Computed values

Within r²SCAN+SOC, Mg2Rh5AlB2 in P4/mbm (remark: The undoped crystal's own electrons and holes change the coefficient by 10 μV/K or more up to 10²¹ per cm³ at 300 K, up to 10²¹ at 600 K and up to 10²¹ at 900 K, and the second set's often at heavier doping and lower temperature too. Those values hang on the overlap, and on giving electrons and holes the same relaxation time. r2SCAN can close a real gap) is found to have a thermoelectric power of the undoped crystal parallel to the a axis at 300 K of 6 uV/K, a thermoelectric power of the undoped crystal parallel to the a axis at 600 K of 10 uV/K, a thermoelectric power of the undoped crystal parallel to the a axis at 900 K of 12 uV/K, an undoped c-axis Seebeck coefficient at 300 K of 11 uV/K, an undoped c-axis Seebeck coefficient at 600 K of 20 uV/K and an undoped c-axis Seebeck coefficient at 900 K of 30 uV/K. Within r²SCAN+SOC, matlockite-type lead fluoride iodide is found to have an intrinsic S at 900 K of -687 uV/K. TaMoN in P4/nmm was studied in HSE06+SOC, where its thermoelectric power of the undoped crystal parallel to the a axis at 300 K equals 2 uV/K, its thermoelectric power of the undoped crystal parallel to the a axis at 600 K equals 6 uV/K, its thermoelectric power of the undoped crystal parallel to the a axis at 900 K equals 9 uV/K, its undoped c-axis Seebeck coefficient at 300 K equals -3 uV/K, its undoped c-axis Seebeck coefficient at 600 K equals -5 uV/K and its undoped c-axis Seebeck coefficient at 900 K equals -6 uV/K. Within HSE06+SOC, Sr5Si3 in I4/mcm is found to have an intrinsic S at 300 K of 41 uV/K, an intrinsic S at 600 K of 24 uV/K and an intrinsic S at 900 K of 1 uV/K.